Computed values

Task: estimate the r2SCAN+rVV10//rev-vdW-DF2 result for the reaction Al(hfac)(CH3)* → Al(CH3)* + hfac* on Rh(211) (hfac: hexafluoroacetylacetonate) (remark: the same calculation in rev-vdW-DF2 missed its lab check; the slab's lower magnetic state isn't used).
Answer: transition-state energy relative to the adsorbed reactant 1.44 eV

Q: What does r2SCAN+rVV10//rev-vdW-DF2 give for the decomposition of adsorbed CHOH to adsorbed CH and OH over the Mo/N-terminated (001) surface of β-Mo₂N (remark: the same calculation in rev-vdW-DF2 missed its lab check; the program warned about an electronic state; the saddle has no imaginary mode on a rigid slab)?
A: The transition-state energy relative to the adsorbed reactant is 0.22 eV.

Task: estimate the rev-vdW-DF2 result for the reaction RuCl(CO)2* → Ru(CO)2* + Cl* on Ru(0001) (remark: this method missed its lab check).
Answer: transition-state energy relative to the adsorbed reactant 0.07 eV

Q: What does r2SCAN+rVV10//rev-vdW-DF2 give for the reaction CH2CCH* → CH2C* + CH* on Ru/Si-terminated CsCl-type RuSi(110) (remark: the same calculation in rev-vdW-DF2 missed its lab check)?
A: The transition-state energy relative to the adsorbed reactant is 0.92 eV.

Q: What does r2SCAN+rVV10//rev-vdW-DF2 give for the reaction CH3C* → CH2C* + H* on Mo(321) (remark: the same calculation in rev-vdW-DF2 missed its lab check)?
A: The transition-state energy relative to the adsorbed reactant is 0.27 eV.

Q: What does r2SCAN+rVV10//rev-vdW-DF2 give for the step Al(N(CH₃)₂)(CH₃)* → Al(CH₃)* + N(CH₃)₂* on the Al/Sc-terminated Al₃Sc(111) surface (remark: the same calculation in rev-vdW-DF2 missed its lab check; the saddle has no imaginary mode on a rigid slab)?
A: The transition-state energy relative to the adsorbed reactant is 0.75 eV.

Task: estimate the rev-vdW-DF2 result for breakdown of SiHCH₃ already adsorbed on nickel (111) into CH₃* and SiH* (remark: this method missed its lab check).
Answer: transition-state energy relative to the adsorbed reactant 1.03 eV

Task: estimate the optB88-vdW//rev-vdW-DF2 result for the surface reaction SiHCl₃(a) → SiHCl₂(a) + Cl(a) on the Si termination of TiSi(210) (unit cell axes b < c < a) (remark: the same calculation in rev-vdW-DF2 missed its lab check; the barrier may be too low, as DFT didn't follow the whole path).
Answer: transition-state energy relative to the adsorbed reactant 0.16 eV and ETS − E(gas-phase reactant) -1.24 eV

Task: estimate the optB88-vdW//rev-vdW-DF2 result for surface decomposition of SiH₂Cl* to SiH₂* + Cl* on the Si termination of TaSi₂(101̄2) (remark: the same calculation in rev-vdW-DF2 missed its lab check).
Answer: transition-state energy relative to the adsorbed reactant 0.16 eV

Task: estimate the optB88-vdW//rev-vdW-DF2 result for CH₃NCH₂CHN(CH₂)CH₃* → CH₃NCH₂CH* + CH₃NCH₂* on Ni/Si-terminated NiSi(111) (remark: the same calculation in rev-vdW-DF2 missed its lab check).
Answer: transition-state energy relative to the adsorbed reactant 0.87 eV

Task: estimate the r2SCAN+rVV10//rev-vdW-DF2 result for H atom transfer from adsorbed CH₃CHCH to the Al-terminated θ-CuAl₂(001) surface, leaving CH₃CCH* (remark: the same calculation in rev-vdW-DF2 missed its lab check).
Answer: transition-state energy relative to the adsorbed reactant 1.16 eV

Task: estimate the RPBE//rev-vdW-DF2 result for surface decomposition of SiCl₂F* to SiCl₂* + F* on the Si termination of Mo₃Si(110).
Answer: transition-state energy relative to the adsorbed reactant 0.59 eV